{"formula": "ordered ScTe0.5Se0.5", "sg": "P6_3/mmc", "xc": "r2SCAN", "interband ε2 (3 eV)": 3.8, "interband ε2 (5 eV)": 7.1}
{"formula": "CsHSeSiTe", "sg": "Cm", "xc": "r²SCAN+rVV10", "hole mass (along b) [m_e]": 0.39, "hole mass (at 10° from the normal to the ab plane) [m_e]": 4.3, "hole mass (at 10° from a) [m_e]": 12}
{"formula": "K2BeF4", "sg": "Pnma", "xc": "r²SCAN + spin-orbit coupling", "r2SCAN gap with the coupling [eV]": 8.12}
{"formula": "Na2PbPuCl8", "sg": "P2/m", "xc": "r²SCAN+rVV10", "effective density of valence states at 300 K [per cm³]": 1.6e+20, "distance to the next valence band of its spin [eV]": 0.63, "distance to the valence top of the other spin [eV]": 0.01}
{"formula": "Ca7Mn5O22SrTi3", "sg": "P1", "xc": "r²SCAN+U", "formation energy [eV per atom]": -2.87}
{"formula": "BeSnAsP", "sg": "Cc", "xc": "r²SCAN shifted to the HSE06 gap", "calculated onset above band gap [eV]": 0.73, "onset of direct absorption at 10 per μm [eV]": 2.58, "direct absorption at 589 nm [per μm]": 0.75, "efficiency of an ideal solar cell 0.5 μm thick by direct absorption [%]": 12.2}
{"formula": "Ag2Cl4Sn", "sg": "I4_1/amd", "xc": "r²SCAN+rVV10", "hole mass (in the ab plane) [m_e]": 1.8, "hole mass (along c) [m_e]": 3.6}
{"formula": "Y3Rh2Ge7", "sg": "Cmmm", "xc": "r2SCAN", "unscreened plasma energy of free electrons [eV]": 4.18, "least unscreened plasma energy over polarisations [eV]": 2.78, "lowest plasmon [eV]": 16.24, "plasmonic quality −ε1/ε2 at 633 nm": 0.02, "sunlight absorbed by an opaque piece [%]": 40, "daylight through a 10 nm film [%]": 20}
{"formula": "SrAu2Sn2", "sg": "I4/mmm", "xc": "r2SCAN", "calculated band gap with spin-orbit coupling [eV]": 0.00}
{"formula": "Cs2Rb5O2Br3", "sg": "I4/mmm", "xc": "HSE06", "calculated band gap [eV]": 1.95}
{"formula": "NiPd2Zn3", "sg": "P-3m1", "xc": "r2SCAN", "interband ε2 (0.5 eV)": 41, "interband ε2 (0.75 eV)": 25, "interband ε2 (1 eV)": 15, "interband ε2 (1.25 eV)": 13, "interband ε2 (1.5 eV)": 13, "interband ε2 (2 eV)": 13}
{"formula": "Nb5Pd4Si4", "sg": "I4/m", "xc": "r2SCAN", "nearest neighbours (Pd–Si) [Å]": 2.36, "nearest neighbours (Nb–Si) [Å]": 2.63}
{"formula": "Nb5Ta4", "sg": "P-3m1", "xc": "r2SCAN", "nearest neighbours (Nb–Nb) [Å]": 2.84, "nearest neighbours (Ta–Nb) [Å]": 2.84}
{"formula": "TlPbMnCl6", "sg": "P1", "xc": "r²SCAN+U+rVV10", "calculated least direct gap [eV]": 0.84, "calculated band gap with spin-orbit coupling [eV]": 0.83}
{"formula": "AlHf2Pd2", "sg": "P4/mbm", "xc": "r2SCAN", "formation energy [eV per atom]": -0.67}
{"formula": "Al2Au5Cd", "sg": "Immm", "xc": "r2SCAN", "plasma frequency [eV]": 6.78, "rms Fermi velocity [×10⁵ m/s]": 10.5, "resistivity times mean free path [×10⁻¹⁶ Ω m²]": 11.8, "lowest plasma frequency [eV]": 6.34, "highest plasma frequency [eV]": 7.06, "resistivity times mean free path along best axis [×10⁻¹⁶ Ω m²]": 10.5}